We ran r2SCAN meta-GGA on an O atom (bonded to 3 In and 1 Zn; 3.05 Å from the defect) at an O vacancy with one H 4.1 Å away (charge -1; as H on metal; the missing O was bonded to 3 In and 1 Ga; the metals nearest to the vacant site are In at 1.6 Å, In at 1.7 Å, In at 2.5 Å, In at 3.3 Å and In at 3.4 Å) in amorphous In-Ga-Zn oxide (In:Ga:Zn = 4:1:1) (remark: such values missed their lab check; a learned potential made the glass; it may ionize in a larger cell; metals trap two of the electrons, and in HSE06 such forms are almost never as stable as charge +1) and found that its ¹⁷O NMR quadrupolar coupling parameter C_Q is -2.40 MHz and its electric field gradient asymmetry parameter is 0.63.

When randomly placed Nb atoms on Ru sites in Ru in P6₃/mmc, No. 194 (3.1 defects per 100 lattice sites) is calculated with DFT (PBEsol), the mass per unit volume is 12.5 g/cm³ and the volumetric strain with respect to the ideal crystal with an equal number of sites (error bar of at least 0.5 percentage points) is 1.0 %.

We ran LAK ΔSCF on r²SCAN geometries on a Ga atom (with a share of the trapped electrons; neighbours O at 1.88, 1.98 and 2.03 Å; nearest metal Ga at 2.43 Å; 1.42 Å from the defect) at an O vacancy (charge 0; the missing O was bonded to 2 Ga and 1 Zn; nearest metals Ga at 1.4 Å, Ga at 1.7 Å, Zn at 2.3 Å, Ga at 3.1 Å and Ga at 3.1 Å) in amorphous Ga-Zn-O with Ga:Zn = 2:1 (remark: not checked against measurements; a learned potential made the glass) and found that its Ga 2p BE shift vs. mean Ga BE of the defect-free film is 0.05 eV.

We ran HSE06 hybrid DFT on Zn on Al's site in wurtzite AlN in P63mc (charge 0, spin 1/2, about C3v symmetry, nucleus: Al with 4 N at 1.89 to 1.90 Å, 2.89 Å from the atom with the most spin) (remark: the isotropic part lacks core polarization) and found that its ²⁷Al isotropic hyperfine coupling constant is 6.52 MHz and its ²⁷Al dipolar hyperfine coupling b (A∥ = a_iso + 2b) is 0.40 MHz.

When H interstitial in amorphous Sn-Zn-O (Sn:Zn = 1:1) (155-atom model no. 4) is calculated with r²SCAN + transition-state theory (remark: a learned potential made the glass; not checked against measurements), the ratio of proton to deuteron diffusivity at 100 °C is 1.5, the ratio of proton to deuteron diffusivity at 200 °C is 1.5, the ratio of proton to deuteron diffusivity at 300 °C is 1.4 and the ratio of proton to deuteron diffusivity at 400 °C is 1.4.

We ran r²SCAN+rVV10 on the etch step ClF3(g) → Cl (on 1 Ta) + 3 F (each on 1 Ta) (ClF3 breaking its Cl-F bond) on bare TaC(100) (1.29 nm² cell) and found that its ΔE_ZPE for the reaction, from isolated reactants to product is 0.04 eV.

When the reaction Ni(CH2CHCH2)(Cp)* → Ni(CH2CHCH2)* + (Cp)* on Ni-terminated δ-Ni2Si(100) (axes b < a < c) precovered with 7.6 H per nm² (1.05 nm² of surface per periodic cell) is calculated with optB88-vdW//rev-vdW-DF2 (remark: the same calculation in rev-vdW-DF2 missed its lab check on clean surfaces' barriers; the layer rearranges into a higher form than its reference, and a lower one may exist; an adsorbate's ring lies on the surface, and has nearly left its metal), the activation energy (Ea) relative to the adsorbed reactant state is 0.03 eV.

When the P vacancy adjacent to Mg incorporated on the In sublattice in InP (charge +2, atom: In with 3 P at 2.49 to 2.50 Å, 3.1 Å from the defect) is calculated with r²SCAN ΔSCF (remark: such values missed their lab check, which had only other elements; one k-point can split like atoms by about 0.3 eV), the In 3d binding energy shift with respect to the pristine bulk is 1.04 eV, the In 3d initial-state CLS vs. defect-free bulk is 1.10 eV and the final-state relaxation contribution to the In 3d BE shift from the perfect-lattice value is -0.06 eV.

We ran DD-PBE0 on HSE06 geometries on the O vacancy adjacent to Si incorporated on the Hf sublattice in HfO₂ in Pca2₁, No. 29 (charge -3, spin 1/2, on the O site with 3 Hf at a mean 2.10 Å, about C1 symmetry, nucleus: O with 1 Si at 1.79 Å and 2 Hf at 2.08 to 2.11 Å, 1.79 Å from the atom with the most spin) (remark: the electron may be partly the host's own) and found that its isotropic part of the ¹⁷O hyperfine tensor is -25.8 MHz, its A_dip(¹⁷O) (A∥ = A_iso + 2A_dip) is -3.51 MHz, its CQ(¹⁷O) is -3.16 MHz and its ∫(ρ↑ − ρ↓) dV over the atom's Voronoi cell is 0.025 electrons.

When the reaction C6H6* → cyclo[CCHCHCHCHCH]* + H* on Si-terminated Mo3Si(110) precovered with 17.7 Si per nm² (1.35 nm² cell) is calculated with RPBE//rev-vdW-DF2 (remark: the search may have missed a lower arrangement of the layer), the transition-state level on the energy profile, with the gas-phase reactant as zero is 1.22 eV and the change in transition-state energy from the clean surface, with both energies relative to the gas is -0.08 eV.

When a free-standing 1.65 nm thick (101) film of Pt₂Si in I4/mmm, No. 139 (15-atomic-layer slab, Pt-terminated on both sides, unrelaxed spacing of 0.82 Å to the subsurface Si layer) is calculated with r2SCAN meta-GGA (remark: this method missed its lab check on elements' work functions), the WF is 4.99 eV.

When the reaction Ir(C2H4)2(acac)* → Ir(CH3C(O)CC(CH3)O)(C2H4)2* + H* on Ir(211) precovered with 6.6 CH3 per nm² (1.82 nm² cell, acac: acetylacetonate) is calculated with rev-vdW-DF2 (remark: this method missed its lab check on clean surfaces' barriers; the barrier may be far too high, as the path may not begin at the reactant's lowest pose; DFT didn't follow the whole path), the activation energy (Ea) relative to the adsorbed reactant state is 1.53 eV and the transition-state level on the energy profile, with the gas-phase reactant as zero is 0.78 eV.

When an O atom (bonded to 4 Zn; 2.58 Å from the defect) at an O vacancy holding one H (charge -1; as H on metal; the missing O was bonded to 1 Ga and 3 Zn; nearest metals Zn at 1.5 Å, Ga at 1.7 Å, Zn at 2.0 Å, Zn at 2.3 Å and Ga at 3.4 Å) in amorphous multicomponent oxide with In, Ga and Zn cations in a mole ratio of 1:3:6 is calculated with r2SCAN meta-GGA (remark: not checked against measurements; a learned potential made the glass; metals trap two of the electrons, and in HSE06 such forms are almost never as stable as charge +1; without the cell's charged background, about 0.2 eV higher per unit of positive charge; with the core hole its sign may differ), the initial-state O 1s core-level binding energy shift relative to the O average in the defect-free film is 0.26 eV and the ΔEB(O 1s, initial state) with respect to the same site in the defect-free cell is -0.20 eV.

When an O atom (of a hydroxyl; neighbours Zn at 2.04 Å (which has 5 O), Zn at 2.08 Å (4 O), In at 2.26 Å (5 O); H at 0.989 Å; 0.99 Å from the defect) at interstitial H (charge -1; as a hydroxyl; nearest metals Zn at 2.4 Å, Zn at 2.5 Å, In at 2.7 Å, In at 2.9 Å and In at 3.0 Å) in amorphous multicomponent oxide with In, Ga and Zn cations in a mole ratio of 2:1:2 is calculated with r2SCAN meta-GGA (remark: not checked against measurements; a learned potential made the glass; it may ionize in a larger cell; metals trap two of the electrons, and in HSE06 such forms are almost never as stable as charge +1; includes a lasting rearrangement of the glass; without the cell's charged background, about 0.2 eV higher per unit of positive charge; with the core hole its sign may differ), the initial-state O 1s core-level binding energy shift relative to the O average in the defect-free film is 0.01 eV and the ΔEB(O 1s, initial state) with respect to the same site in the defect-free cell is 0.50 eV.

We ran PBEsol on HSE06 geometries on Ag incorporated on the Zr sublattice in monoclinic ZrO₂ (charge 0, spin 1/2, about C1 symmetry, nucleus: Zr with 7 O at 2.06 to 2.25 Å, 4.76 Å from the atom with the most spin) (remark: a lower, rearranged state exists; the isotropic part lacks core polarization) and found that its ⁹¹Zr dipolar hyperfine term T (A∥ = a_iso + 2T) is -0.83 MHz.

When the reaction O-SiH(NMe2)(OH)* + H2O → O-SiH(OH)2* + HNMe2 (co-reactant's ligand exchange; following O-H* + SiH(NMe2)3 → O-SiH(NMe2)2* + HNMe2 and then O-SiH(NMe2)2* + H2O → O-SiH(NMe2)(OH)* + HNMe2; the grafted Si is bonded to one O of the surface) on α-cristobalite SiO2(101) with 4.9 single silanols per nm² (1.63 nm² cell) is calculated with r²SCAN+rVV10 (remark: not checked against measurements), the initial-state adsorption energy ΔE_ads (negative if energetically favourable) is -0.90 eV, the reaction energy with reactants and products at infinite separation is 0.02 eV and the overall reaction energy at the most favourable site found (isolated reactants → isolated products) is -0.52 eV.

We ran HISS on Li incorporated on the Zn sublattice adjacent to Al incorporated on the Ga sublattice in ZnGaInO₄ in P2/m, No. 10 (cation-ordered structure, total magnetic moment 1 μB for q = 0 and 0 μB for q = -1) (remark: the pair isn't bound at some charges) and found that its mass-weighted lattice relaxation ΔQ between the 0 and -1 charge states is 2.70 amu^½ Å and its largest atomic displacement between the 0 and -1 charge states is 0.16 angstrom.

We ran r2SCAN meta-GGA on an O atom (bonded to 3 In and 1 Zn; 3.22 Å from the defect) at an O vacancy holding one H (charge -1; as H on metal; the missing O was bonded to 4 In; nearest metals In at 2.0 Å, In at 2.2 Å, In at 2.3 Å, In at 2.4 Å and Zn at 3.3 Å) in amorphous In-Zn-O with In:Zn = 5:1 (remark: such values missed their lab check; a learned potential made the glass; it may ionize in a larger cell; metals trap two of the electrons, and in HSE06 such forms are almost never as stable as charge +1) and found that its ¹⁷O NMR quadrupolar coupling parameter C_Q is 3.09 MHz and its electric field gradient asymmetry parameter is 0.13.

When the band of the N-H stretch of hydrogen-bonded NH bonded to two Si (the higher in wavenumber of 2 such; one mode per cell) at the reacting site before the step N-H* + N-Hf(NH2)3* → (N)2Hf(NH2)2* + NH3 (earlier: HfCl4 binds at N-H and loses Cl as HCl, then NH3 replaces the grafted group's Cl with NH2, releasing HCl (three times)) on β-Si3N4(0001) with 6.0 NH2 and 6.0 NH per nm² (1.5 nm² cell) is calculated with r²SCAN+rVV10, the average bond length for the stretching mode is 1.019 angstrom, the interatomic force constant along the bond axis, from the Cartesian Hessian is 38.4 eV/Å² and the H···N hydrogen bond distance is 2.09 angstrom.

We ran r2SCAN meta-GGA on Mg on Hf's site next to Ta on Hf's site in HfZrO4 in Pc (polar orthorhombic phase, Hf and Zr in alternate (001) planes, charge -1) (remark: such values missed their lab check) and found that its O 1s BE(defective) − BE(pristine), initial state only, single atom, higher-valued of 2 kinds of site at 3.9 Å from the defect centre is -0.03 eV and its O 1s EB(defective) − EB(pristine) in the initial-state picture for an atom 4.1 Å from the defect centre is -0.54 eV.

We ran r2SCAN meta-GGA on an O atom (bonded to 4 In; 3.09 Å from the defect) at an O vacancy (charge 0; the missing O was bonded to 3 In and 1 Zn; nearest metals In at 1.7 Å, Zn at 1.9 Å, In at 2.5 Å, In at 2.6 Å and In at 3.2 Å) in amorphous In-Ga-Zn oxide (In:Ga:Zn = 2:1:3) (remark: such values missed their lab check; a learned potential made the glass; includes a lasting rearrangement of the glass) and found that its ¹⁷O NMR quadrupolar coupling parameter C_Q is -1.41 MHz and its electric field gradient asymmetry parameter is 0.80.

We ran r²SCAN on HSE06 geometries on Zr incorporated on the Y sublattice adjacent to Ge incorporated on the Y sublattice in C-type Y₂O₃ (charge +1, spin 1/2, on the Y site with 6 O at a mean 2.28 Å and the Y site with 6 O at a mean 2.28 Å, about C1 symmetry, nucleus: O with 1 Zr at 2.00 Å and 2 Y at 2.21 to 2.30 Å, 3.04 Å from the atom with the most spin) (remark: this charge is never the stable one; in a test radical the isotropic part was over 25% off the all-electron value) and found that its isotropic part of the ¹⁷O hyperfine tensor is -32.6 MHz and its A_dip(¹⁷O) (A∥ = A_iso + 2A_dip) is -6.16 MHz.

When the reaction WH2Cp2(g) + 4 CH3CH2OH(g) → W(s) + 4 CH3CHO(g) + 5 C2H4(g) is calculated with rev-vdW-DF2 (remark: this method missed its lab check, putting depositions too far uphill), the ΔE_elec of reaction is 3.13 eV, the reaction free energy ΔG(T = 200 °C, pi = 1 bar for each gas) is -0.73 eV, the reaction free energy ΔG(T = 300 °C, pi = 1 bar for each gas) is -1.44 eV and the reaction free energy ΔG(T = 400 °C, pi = 1 bar for each gas) is -2.14 eV.

We ran rev-vdW-DF2 with HSE06 band edges on Cu incorporated on the Bi sublattice in Aurivillius-phase Ta₂Bi₂SrO₉ in Cmc2₁, No. 36 (μi = μi(pure element) for every species) (remark: not checked against measurements) and found that its E_form (EF at midgap) is 2.78 eV and its favored charge state for the Fermi level at the gap center is -1 e.

We ran RPBE//rev-vdW-DF2 on the dissociation of adsorbed RhCl(CO)₂ into adsorbed Rh(CO)₂ and Cl on Si-precovered Rh(211) (3.7 Si atoms per nm²) (1.07 nm² of surface per periodic cell) (remark: no saddle, as the path falls straight to the products) and found that its apparent barrier along the proposed path, referenced to the gas-phase reactant is -2.78 eV.

When Ca incorporated on the Al sublattice adjacent to Ca incorporated on the Al sublattice in α-Al₂O₃ (charge -1, spin 1/2, about C1 symmetry, nucleus: Ca with 6 O at 2.08 to 2.34 Å, part of the defect, 2.12 Å from the atom with the most spin) is calculated with HSE06 hybrid DFT, the ⁴³Ca nuclear quadrupole coupling constant is -4.91 MHz, the asymmetry parameter η is 0.34, the ∫(ρ↑ − ρ↓) dV over the atom's Voronoi cell is 0.017 electrons, the s-orbital spin population in the atom's PAW sphere is 0.003 electrons, the PAW-sphere p spin population of the atom is 0.007 electrons and the integrated d spin density inside the atomic PAW sphere is 0.010 electrons.

When an O atom (in OH; bonded to H, and to Si of the surface) of reacted H2O2 (split into OH (on Ge and Si) and OH (on Si)) on bare Si0.5Ge0.5(100), with buckled dimers (p(2×2)) (coverage 0.82 per nm²) is calculated with PBEsol ΔSCF on r²SCAN+rVV10 geometries (remark: one random arrangement of the alloy; other products may be lower), the O 1s BE (vs. E_vac of the adsorbate-free surface, one-point calibration to experiment) is 537.06 eV.

We ran HSE06 hybrid DFT on vanadium (V, which isn't a vacancy) on Si's site next to a vacancy of Si in 4H-SiC in P63mc (on the hexagonal site of Si and the quasi-cubic site of Si, net spin 2 μB at charge -1 and 1 μB at charge -2) (remark: the spin is unsure; such barriers missed their lab check, and real ones can be far lower) and found that its Marcus barrier height for electron trapping at the defect with charge -1 is 0.13 eV and its Marcus barrier for hole capture in charge state -2 is 2.44 eV.

When a surface Ge atom (bonded to 3 Ge, and to Cl of the adsorbate; 0.6 Å below the adsorbate-free surface's top heavy atom) beside intact adsorbed AlMe2Cl on bare Ge(100) in the p(2×2) buckled-dimer reconstruction (areal coverage of 0.78 per square nanometer) is calculated with r²SCAN on r²SCAN+rVV10 geometries (remark: at best metastable, as a reacted form is lower), the Q_Bader of Ge (ground state) is 0.26 e and the q_Bader(Ge) with the core hole (hole charge included) is 0.03 e.

When a Zn atom (bonded to 4 O at 1.97 to 2.09 Å) in amorphous In-Zn-O with In:Zn = 2:1 (defect-free, melt-quenched sample 3) is calculated with r²SCAN with semicore states (remark: such values missed their lab check; a learned potential made the glass; the sign means little, as η is near 1), the ⁶⁷Zn quadrupole coupling constant (C_Q) is 22.3 MHz.

We ran BEEF-vdW + harmonic transition-state theory on rescaled rev-vdW-DF2 geometries and vibrations on inward diffusion of S at the Si/Ti-terminated Ti5Si3(0001) surface (2.1 S atoms/nm², from its most stable site up to 2.15 Å deep to that 2.15 to 4.3 Å deep) (remark: not checked against measurements) and found that its common logarithm of the first-order rate constant (s⁻¹) at 200 °C is -24.8, its common logarithm of the first-order rate constant (s⁻¹) at 300 °C is -18.2 and its common logarithm of the first-order rate constant (s⁻¹) at 400 °C is -13.6.

When gaseous Ir(PH3) (name: (phosphine)iridium) is calculated with G0W0@ωB97X-D3(BJ)//ωB97X-D3(BJ) (remark: not checked against measurements), the BE of occupied level 7 (levels counted from the highest, degeneracies grouped) is 14.2 eV and the BE of occupied level 8 (levels counted from the highest, degeneracies grouped) is 21.4 eV.